Simulation summary

| formula | case | method | remark | result |
|---|---|---|---|---|
| (101) surface of α-cristobalite SiO₂ with a single-silanol density of 4.9 nm⁻² | etch step (*O)3SiF + HCl(g) + H2O(g) → (*O)2SiClF + *OH + H2O(g) (HCl breaking the Si-O back bond, with H2O as the proton's relay), 1.63 nm² cell | rev-vdW-DF2//r²SCAN+rVV10 | r2SCAN+rVV10 missed its lab check on barriers; a lower adsorbed state, with the proton already passed, may exist | activation energy from the adsorbed state 1.59 eV |
| Si(100)-(2×1), with one F on each dimer atom | etch step (*Si)2(*SiF)SiF + HF(g) → (*Si)(*SiF)SiF2 + *SiH (HF breaking the Si-Si back bond), 1.18 nm² cell | r²SCAN+rVV10 | this method missed its lab check on barriers | activation energy from the adsorbed state 1.54 eV; energy of the TS referenced to the separated reactants 1.12 eV; activation barrier in the reverse direction 1.94 eV |